Simulation summary

BeZn3SeTe3 (Pmm2) by PBEsol+SOC -> hole effective mass (harmonic mean over directions) 0.196 m_0
MgHfIrTl (F-43m) by TM -> hole effective mass (harmonic mean over directions) 0.490 m_0
NaLi2WO3F3 (R3) by GGA-PBEsol -> hole effective mass (harmonic mean over directions) 4.028 m_0, arithmetic mean of the Voigt and Reuss shear moduli 30.83 GPa, E_Hill 77.66 GPa, elastic stiffness constant C11 103.9 GPa, elastic stiffness constant C12 35.03 GPa, elastic stiffness constant C13 27.76 GPa
CsNa2BN2 (I4/mmm) by TASK (remark: doubtful) -> hole effective mass (harmonic mean over directions) 3.597 m_0
Cs2ScCl5 (P4/mmm) by SCAN+rVV10 (remark: doubtful) -> hole effective mass (harmonic mean over directions) 1.632 m_0
Ca2CdZnSe4 (Amm2) by GGA-PBEsol -> hole effective mass (harmonic mean over directions) 1.452 m_0, arithmetic mean of the Voigt and Reuss shear moduli 4.69 GPa, E_Hill 13.59 GPa, ν_VRH 0.448, aggregate compressional wave velocity VP 3.503 km s⁻¹
BaSrCa4P4 (C2/m) by mBEEF (remark: doubtful) -> hole effective mass (harmonic mean over directions) 0.997 m_0
Ag3InGa2S6 (C2/m) by r²SCAN (remark: doubtful) -> hole effective mass (harmonic mean over directions) 0.613 m_0
BeCd3Se4 (I-42m) by vdW-DF3-opt2 -> hole effective mass (harmonic mean over directions) 0.218 m_0
Ba4SbBiO (I4mm) by r²SCAN -> hole effective mass (harmonic mean over directions) 0.281 m_0
PbSn4O9 (C2) by r²SCAN -> hole effective mass (harmonic mean over directions) 2.059 m_0
CsRb2InBr4 (P2/m) by TASK (remark: doubtful) -> hole effective mass (harmonic mean over directions) 3.017 m_0
Rb2ThPbSeS3 (Pm) by r²SCAN (remark: doubtful) -> hole effective mass (harmonic mean over directions) 0.652 m_0
Cs4KCuO2Se (P4/mmm) by r²SCAN (remark: doubtful) -> hole effective mass (harmonic mean over directions) 2.298 m_0
SnGe5Se5Te (P3m1) by WC (remark: doubtful: the gap is so narrow that the bands may be inverted) -> hole effective mass (harmonic mean over directions) 0.392 m_0
CaReBr5Cl (P1) by rVV10 (remark: not the ground state; doubtful) -> hole effective mass (harmonic mean over directions) 2.083 m_0
Mg2Si2PSb2As (C2) by GGA-PBEsol -> hole effective mass (harmonic mean over directions) 0.189 m_0, arithmetic mean of the Voigt and Reuss shear moduli 23.10 GPa, E_Hill 60.70 GPa, highest Γ-point phonon frequency of the simulation cell 429.1 cm^-1, energy relative to the composition-weighted average of Mg2Si2PAs3 and Mg2Si2PSb3 in their C2 forms 20.85 meV atom⁻¹, ν_VRH 0.314
Rb2Li2GeO4 (C2/m) by TASK -> hole effective mass (harmonic mean over directions) 2.113 m_0
MgPb2Br5Cl (Cm) by PBEsol+D3(BJ) -> hole effective mass (harmonic mean over directions) 1.080 m_0
Ti2N2O (Cmc2_1) by mBJ (remark: doubtful) -> hole effective mass (harmonic mean over directions) 2.563 m_0
Sr2Cu2MgO2Se2 (I4/mmm) by GGA-PBEsol -> hole effective mass (harmonic mean over directions) 0.503 m_0, arithmetic mean of the Voigt and Reuss shear moduli 42.04 GPa, E_Hill 107.4 GPa, elastic stiffness constant C11 174.8 GPa, elastic stiffness constant C12 56.24 GPa
Ba3HfZrSnO9 (P3m1) by r²SCAN (remark: doubtful) -> hole effective mass (harmonic mean over directions) 1.230 m_0
LaLuNb2S8 (I-4) by optB88-vdW -> hole effective mass (harmonic mean over directions) 0.942 m_0
ordered Na0.5Li1.5Te (P-4m2) by r²SCAN -> hole effective mass (harmonic mean over directions) 0.589 m_0
CsGeAs (P3m1) by r²SCAN -> hole effective mass (harmonic mean over directions) 0.250 m_0
Bi4Se3O4 (Amm2) by GGA-PBEsol (remark: doubtful) -> hole effective mass (harmonic mean over directions) 0.406 m_0
BeNa2I3Br (Cm) by mTASK -> hole effective mass (harmonic mean over directions) 1.370 m_0
MgGeN2 (P3m1) by DFT-LDA (remark: doubtful) -> hole effective mass (harmonic mean over directions) 0.522 m_0
ordered ZnS0.4Te0.6 (Imm2) by optB88-vdW -> hole effective mass (harmonic mean over directions) 0.366 m_0
ordered Mg0.2Zn0.8Se0.2Te0.8 (Imm2) by GGA-PBEsol -> hole effective mass (harmonic mean over directions) 0.238 m_0, arithmetic mean of the Voigt and Reuss shear moduli 20.48 GPa, E_Hill 53.96 GPa, ν_VRH 0.317, aggregate compressional wave velocity VP 3.821 km s⁻¹
Y2ZnGeN4 (I-4) by DFT-LDA -> hole effective mass (harmonic mean over directions) 1.947 m_0, arithmetic mean of the Voigt and Reuss shear moduli 35.83 GPa, E_Hill 99.25 GPa, elastic stiffness constant C11 194.6 GPa, elastic stiffness constant C12 128.1 GPa
Ge3S5Se (Cm) by r²SCAN -> hole effective mass (harmonic mean over directions) 0.491 m_0